glassy WO3, reaction W-O + H2S → W-SH + H-O of one molecule with one W-O bond, attack on W bonded to 5 O, cleaving one typical 2.02 Å bond to O that bridges 2 W at 170°
functional: PBE0-D3(BJ) on r2SCAN+rVV10 geometries
remark: a learned potential made the glass; its cells are open ones, with large voids
computed gap of the cell at Γ (before the molecule comes): 4.34 eV
computed gap of the cell at Γ (with the molecule beside it, before it reacts): 3.74 eV

amorphous Hf2Si2O5N2, reaction Si-O + HBr → Si-Br + H-O of one molecule with one Si-O bond, at one 1.59 Å bond picked as typical, with the attacked Si bonded to 4 O, and the leaving O to 1 Si and 1 Hf at an angle of 129° to the bond
functional: PBE0-D3(BJ) on r2SCAN+rVV10 geometries
remark: a learned potential made the glass; the molecule splits at another bond first; the attacked bond doesn't fully break
computed gap of the cell at Γ (in the product): 5.31 eV

amorphous InGaZnO4, reaction In-O + HCl → In-Cl + H-O of one molecule with one In-O bond, at one 2.2 Å bond picked as typical, with the attacked In bonded to 5 O, and the leaving O to 2 Zn and 2 In at angles of 103°, 104° and 105° to the bond
functional: PBE0-D3(BJ) on r2SCAN+rVV10 geometries
remark: a learned potential made the glass; the molecule falls apart with no barrier
computed gap of the cell at Γ (in the product): 3.26 eV

amorphous Si28B6P4O75 (BPSG, 3 B : 2 P : 14 Si), reaction Si-O + HCl → Si-Cl + H-O of one molecule with one Si-O bond, attack on the Si of an SiO4 unit at one 1.61 Å bond chosen for a low saddle point, leaving O shared by 2 Si with a bridging angle of 140°
functional: r2SCAN+rVV10
remark: the glass is a bond-switching model; the attacked bond doesn't fully break
computed gap of the cell at Γ (in the product): 4.89 eV